- SrMgSi (P4/nmm): PET-OMAD-S (machine-learned potential) heat of formation -0.43 eV/atom
- spinel cadmium indium oxide: DFT (r2SCAN) heat of formation -1.72 eV/atom
- V₂CSi (R-3m): revPBE heat of formation -0.45 eV/atom
- Pt₈Ge₃Si₅ (Pm): DFT-PBE (remark: doubtful: it includes the strain energy of another functional's geometry) heat of formation -0.52 eV/atom
- γ'-molybdenum monocarbide (P6₃/mmc): LAK (remark: doubtful: it includes the strain energy of another functional's geometry) heat of formation 0.01 eV/atom; vs observed: MoC (phase not stated): formation enthalpy = -2 kcal/mol (298 K)
- W₃TaSi₅ (Cm): TPSS (remark: doubtful: it includes the strain energy of another functional's geometry) heat of formation -0.30 eV/atom
- GeSc₂S₂Te₂ (R3m): PET-OMAD-S (machine-learned potential) (remark: doubtful: it includes the strain energy of another functional's geometry) heat of formation -1.02 eV/atom
- In₅Sb₃As₂ (I-4m2): SCAN heat of formation -0.21 eV/atom
- PbGe₇ (Pmm2): DFT-PBE heat of formation 0.09 eV/atom
- RbCuScN2 (P-4m2): PET-OMat-S (machine-learned potential) heat of formation -0.45 eV/atom
- TiCo₂NiSi₂ (Pmn2₁): SevenNet-l3i5 (machine-learned potential) heat of formation -0.68 eV/atom
- Pb₂TiZrO₆ (Fm-3m): r²SCAN+rVV10 heat of formation -2.66 eV/atom
- magnesium silicon nitride (MgSiN₂) (R-3m): PBE+D3(BJ) heat of formation -1.07 eV/atom
- carborundum (SiC) (P6₃/mmc): PW91 (remark: doubtful: it includes the strain energy of another functional's geometry) heat of formation 0.59 eV/atom; vs observed: SiC (phase not stated): formation enthalpy = -67 kJ/mol (298 K)
- HfWSe₄, free-standing 2D crystal: DFT (r2SCAN) (remark: doubtful: it includes the strain energy of another functional's geometry) heat of formation -0.83 eV/atom
- PtIr2NiSi4 (Pm): DFT (r2SCAN) heat of formation -0.69 eV/atom